First-principles data

amorphous oxide of In and Zn in the atomic ratio 1:1, In atom (with a share of the trapped electrons; neighbours O at 2.18, 2.26, 2.26, 2.34 and 2.43 Å; nearest metal In at 2.80 Å; 2.59 Å from the defect) at interstitial H (charge -1; as a hydroxyl; nearest metals In at 2.6 Å, In at 2.6 Å, Zn at 2.7 Å, In at 2.7 Å and Zn at 2.7 Å) by r²SCAN (remark: not checked against measurements; a learned potential made the glass; the structure isn't a minimum in HSE06; it may ionize in a larger cell; metals trap two of the electrons, and in HSE06 such forms are almost never as stable as charge +1; includes a lasting rearrangement of the glass; without the cell's charged background, about 0.2 eV higher per unit of positive charge; with the core hole its sign may differ) → initial-state In 1s binding-energy shift (relative to its element's mean in the defect-free film) 0.57 eV, initial-state In 1s binding-energy shift (relative to the same atom without the defect) 0.06 eV